Simulation summary

Calculations on the reaction AlHCl* → AlH* + Cl* on W(110) with rev-vdW-DF2 yield a Al-Cl distance in the transition state (breaking bond) of 2.85 Å, a magnitude of the transition state's imaginary frequency (rigid slab) of 77 cm-1, a net Bader charge on the adsorbate in the transition state of -0.33 e and a zero-point correction to the forward barrier of -0.03 eV.
With rev-vdW-DF2, we obtain for the reaction Al(CH3)BrCl* → Al(CH3)Br* + Cl* on Al-terminated γ-TiAl(110) a Al-Cl distance in the transition state (breaking bond) of 3.26 Å, a magnitude of the transition state's imaginary frequency (rigid slab) of 61 cm-1, a net Bader charge on the adsorbate in the transition state of -1.32 e and a zero-point correction to the forward barrier of -0.01 eV.
Calculations on the surface dissociation step Al(CH3)Cl2* + * → Al(CH3)Cl* + Cl* on Al/Ni-terminated NiAl(110) with rev-vdW-DF2 yield a Al-Cl distance in the transition state (breaking bond) of 2.62 Å, a magnitude of the transition state's imaginary frequency (rigid slab) of 32 cm-1, a net Bader charge on the adsorbate in the transition state of -0.33 e and a zero-point correction to the forward barrier of -0.02 eV.
With rev-vdW-DF2, we obtain for the elementary step AlCl2F* + * → AlClF* + Cl* on Al3Ti(110) with Al termination a Al-Cl distance in the transition state (breaking bond) of 3.06 Å, a magnitude of the transition state's imaginary frequency (rigid slab) of 77 cm-1, a net Bader charge on the adsorbate in the transition state of -1.45 e and a zero-point correction to the forward barrier of -0.01 eV.
Calculations on the reaction Al(Me-amd)Cl2* → Al(Me-amd)Cl* + Cl* on Al-terminated RuAl(100) (Me-amd: N,N'-dimethylacetamidinate) with rev-vdW-DF2 yield a Al-Cl distance in the transition state (breaking bond) of 3.73 Å, a magnitude of the transition state's imaginary frequency (rigid slab) of 10 cm-1, a net Bader charge on the adsorbate in the transition state of -0.57 e and a zero-point correction to the forward barrier of -0.03 eV.
With rev-vdW-DF2, we obtain for the reaction Al(CH3)Cl2* → Al(CH3)Cl* + Cl* on Cu(111) a Al-Cl distance in the transition state (breaking bond) of 3.52 Å, a magnitude of the transition state's imaginary frequency (rigid slab) of 55 cm-1, a net Bader charge on the adsorbate in the transition state of -0.07 e and a zero-point correction to the forward barrier of -0.02 eV.
With rev-vdW-DF2, we obtain for the surface dissociation step Al(C2H5)2Cl* + * → Al(C2H5)2* + Cl* on Al/Rh-terminated RhAl(110) a Al-Cl distance in the transition state (breaking bond) of 2.63 Å, a magnitude of the transition state's imaginary frequency (rigid slab) of 46 cm-1, a net Bader charge on the adsorbate in the transition state of -0.03 e and a zero-point correction to the forward barrier of -0.04 eV.
With rev-vdW-DF2, we obtain for Al(CH3)Cl* → Al(CH3)* + Cl* on Mo(111) a Al-Cl distance in the transition state (breaking bond) of 3.86 Å, a magnitude of the transition state's imaginary frequency (rigid slab) of 57 cm-1, a net Bader charge on the adsorbate in the transition state of -0.29 e and a zero-point correction to the forward barrier of -0.02 eV.